First-principles data

crystal, space group, system, method, phonon-limited basal-plane resistivity at 300 K [μΩ·cm], c-axis electron-phonon resistivity at 300 K [μΩ·cm], electron-phonon coupling constant λ, electron mean free path (EMFP) at 300 K [nm], expt.
tetragonal Mo2Ta2W, "I4mm, no. 107", -, r2SCAN, 4.907, 6.902, 0.251, 17.16, -
RuNi3Si8, Pm-3m, "+2.4% biaxial strain in the (001) plane, other dimensions held", PBEsol, 14.54, 14.83, 0.264, 14.58, -
α-Zr, -, -, r2SCAN, 44.54, 37.80, 0.533, 3.892, "resistivity = 41 μΩ cm (293 K, soft), resistivity = 40 μΩ cm (hcp, 293 K), electron–phonon coupling constant = 0.41 (hcp)"
tetragonal Hf4MoPd, "P4/mmm, no. 123", on the lattice of Ti4MoPd, PBEsol, 21.67, 29.22, 0.696, 3.833, -